DFT results

| Compound | System | Functional | Remark | Result |
|---|---|---|---|---|
| Ge (Fd-3m) substitutionally doped with 1.4×10²¹ cm⁻³ Cd (3.12 at.%) | periodic array of neutral dopants, at the undoped r2SCAN lattice, no spin-orbit coupling, conduction band edge taken at L | LAK on r2SCAN geometries | not checked against measurements | hole–dopant coupling strength (RMS matrix element × cell volume, Δk = 0.78 Å⁻¹, 0.40 eV from the VBM) 220 eV Å³ |
| Mg-doped InAlP2 (P-4m2, 1.4×10²¹ cm⁻³, 12.5% of Al sites substituted) | ordered alloy, periodic array of neutral dopants, at the undoped r2SCAN lattice, no spin-orbit coupling | r2SCAN | not checked against measurements | hole–dopant coupling strength (RMS matrix element × cell volume, Δk = 0.78 Å⁻¹, 0.21 eV from the VBM) 38 eV Å³ |
| bulk CdTe (F-43m) in which 6.25% of the cadmium sites are occupied by copper (impurity density 9.0×10²⁰ cm⁻³) | periodic array of neutral dopants, at the undoped r2SCAN+rVV10 lattice, no spin-orbit coupling | r2SCAN | not checked against measurements | hole–dopant coupling strength (RMS matrix element × cell volume, Δk = 0.68 Å⁻¹, 0.19 eV from the VBM) 140 eV Å³ |
| GaP (space group F-43m) doped with Ge to 1.5×10²¹ cm⁻³ (6.25% substitution of P) | periodic array of neutral dopants, at the undoped r2SCAN lattice, no spin-orbit coupling | r2SCAN | not checked against measurements | hole–dopant coupling strength (RMS matrix element × cell volume, Δk = 0.81 Å⁻¹, 0.29 eV from the VBM) 140 eV Å³ |
| Si3Ge:Be (P-4m2, [Be] = 7.5×10²⁰ cm⁻³, 2.08% of Si sites) | ordered alloy, periodic array of neutral dopants, site beside 2 Si and 2 Ge, at the undoped r2SCAN lattice, site symmetry mm2, no spin-orbit coupling | LAK on r2SCAN geometries | not checked against measurements; another form is close in energy, and other methods may prefer it | hole–dopant coupling strength (RMS matrix element × cell volume, Δk = 0.57 Å⁻¹, 0.32 eV from the VBM) 110 eV Å³ |
| SiGe (space group F-43m) doped with Zn to 1.5×10²¹ cm⁻³ (6.25% substitution of Ge) | ordered alloy, periodic array of neutral dopants, at the undoped r2SCAN lattice, no spin-orbit coupling | r2SCAN | not checked against measurements | hole–dopant coupling strength (RMS matrix element × cell volume, Δk = 0.80 Å⁻¹, 0.36 eV from the VBM) 160 eV Å³ |
| GaSb (space group F-43m) doped with C to 1.1×10²¹ cm⁻³ (6.25% substitution of Sb) | periodic array of neutral dopants, at the undoped r2SCAN+rVV10 lattice, no spin-orbit coupling | HSE06 on r2SCAN geometries | not checked against measurements | hole–dopant coupling strength (RMS matrix element × cell volume, Δk = 0.73 Å⁻¹, 0.32 eV from the VBM) 130 eV Å³ |
| bulk CdTe (F-43m) in which 6.25% of the cadmium sites are occupied by sodium (impurity density 9.0×10²⁰ cm⁻³) | periodic array of neutral dopants, at the undoped r2SCAN+rVV10 lattice, no spin-orbit coupling | TASK on r2SCAN geometries | not checked against measurements | hole–dopant coupling strength (RMS matrix element × cell volume, Δk = 0.68 Å⁻¹, 0.19 eV from the VBM) 46 eV Å³ |
| P_Se-substituted γ-InSe (R3m) at an P fraction of 2% on the Se site, 3.4×10²⁰ cm⁻³ | bulk layered crystal, periodic array of neutral dopants, site beside 3 In (in its layer's lower half, along z), at the undoped r2SCAN+rVV10 lattice, site symmetry 3m, no spin-orbit coupling | TASK on r2SCAN+rVV10 geometries | not checked against measurements; another form is close in energy, and other methods may prefer it | hole–dopant coupling strength (RMS matrix element × cell volume, Δk = 0.62 Å⁻¹, 0.27 eV from the VBM) 260 eV Å³ |
| GaSb (F-43m) with Be on 3.12% of the Ga sites (5.5×10²⁰ cm⁻³) | periodic array of neutral dopants, at the undoped r2SCAN+rVV10 lattice, no spin-orbit coupling | LAK on r2SCAN geometries | not checked against measurements | hole–dopant coupling strength (RMS matrix element × cell volume, Δk = 0.52 Å⁻¹, 0.30 eV from the VBM) 25 eV Å³ |
| bulk InP (F-43m) in which 3.12% of the indium sites are occupied by calcium (impurity density 6.1×10²⁰ cm⁻³) | periodic array of neutral dopants, at the undoped r2SCAN+rVV10 lattice, no spin-orbit coupling | r2SCAN | not checked against measurements | hole–dopant coupling strength (RMS matrix element × cell volume, Δk = 0.53 Å⁻¹, 0.23 eV from the VBM) 48 eV Å³ |
| GaAlAs2 (P-4m2) with Mg on 3.12% of the Al sites (3.4×10²⁰ cm⁻³) | ordered alloy, periodic array of neutral dopants, at the undoped r2SCAN lattice, no spin-orbit coupling | r2SCAN | not checked against measurements | hole–dopant coupling strength (RMS matrix element × cell volume, Δk = 0.48 Å⁻¹, 0.17 eV from the VBM) 45 eV Å³ |